Computed values

[DFT (r2SCAN)] Ta2Si (space group I4/mcm), free-standing 0.45 nm diameter [100] nanowire, 6 atoms per repeat, as Ta4Si2: mean change in bond length on relaxing from the ideal cut = -4.6 %, largest distance between nuclei across the wire = 3.4 Å
[RPBE on r²SCAN geometries] Al1 Os1 (space group Pm-3m, cubic), Re diffusion via vacancies, Re_Os + V_Os start, lowest-energy pair with Re on the Al site, rich limits from the elemental phases or spontaneous vacancy formation, competing phases ignored (remark: the same calculation in r2SCAN missed its lab check; an upper bound; diffusion in real samples may be far faster): activation energy of diffusion with equilibrium vacancies (Os-rich) = 3.89 eV, activation energy of diffusion with equilibrium vacancies (Al-rich) = 3.16 eV
[RPBE//r²SCAN+rVV10] hexagonal wurtzite ZnO(0001) surface hydroxylated with 5.6 bridge-bonded OH per nm², reaction O-H* + O-Zn(OH)* → (O)2Zn* + H2O (condensation; following O-H* + ZnMe2 → O-ZnMe* + CH4 and then O-ZnMe* + H2O → O-Zn(OH)* + CH4; the grafted Zn is bonded to one O and one OH of the surface), surface cell area 1.08 nm² (remark: not checked against measurements; may be largely strain; the polar slab has an unscreened field): activation barrier = 0.93 eV, reverse barrier (from the adsorbed products) = -0.03 eV, overall barrier (largest rise from any state to a later one, desorption included) = 1.54 eV
[r²SCAN molecular dynamics] clean Si(100) surface with the p(2×2) buckled-dimer reconstruction, one impact of a neutral 25 eV H atom, normal impact, in-plane distance from the aim point 1.79 Å for outermost-layer Si and 0.84 Å for Si at depth 1.4 Å, sample at 0 K, depths referenced to the topmost host atom, negative outward (remark: the pseudopotentials make the closest collision's repulsion too low; one trajectory, not a mean): depth of the projectile (at 60.9 fs) = -2.28 Å
[PBEsol ΔSCF on r²SCAN+rVV10 geometries] clean (111) surface of iridium, Ta atom (bonded to 5 F, and to Ir of the surface) of intact adsorbed TaF5, 0.98 nm⁻² coverage (remark: not checked against measurements; less sure for a transition metal in a compound): core-level Ta 4f7/2 binding-energy shift (relative to Ta bonded to 5 F in gaseous TaF5, after adding the adsorbate-free surface's work function) = -4.03 eV
[r²SCAN molecular dynamics] initially bare W(110) after adding 14.2 F per nm², one impact of a neutral 15 eV Ar atom, normal-incidence trajectory aimed 0.1 Å off the highest atom (F), 0.08 Å from F at height 1.6 Å above the top and 1.37 Å from top-level W, slab at 0 K, depths from the highest host atom, positive downward (remark: one trajectory, not a mean): depth of the projectile (at 75.9 fs) = -3.49 Å, depth of the projectile (at 92.2 fs) = -4.05 Å
[LAK on r²SCAN geometries] In-Ga-Zn oxide (amorphous, 2:3:1 metal atomic ratio), O atom (bonded to 3 In; to 3 In and 1 Zn without the defect; 2.85 Å from the defect) at an O vacancy (charge +2; the missing O was bonded to 2 In, 1 Ga and 1 Zn; nearest metals In at 2.3 Å, In at 2.6 Å, Zn at 2.7 Å, Ga at 2.7 Å and In at 3.4 Å) (remark: such values missed their lab check; a learned potential made the glass): quadrupole coupling C_Q of ¹⁷O = 4.10 MHz
[ωB97M-V with measured sublimation enthalpies] reaction 1/2 [RhCl(CO)2]2(g) + 1/4 N2H4(g) → Rh(s) + 2 CO(g) + 1/4 N2(g) + HCl(g) (remark: this method missed its lab check): reaction enthalpy at 298 K = 0.37 eV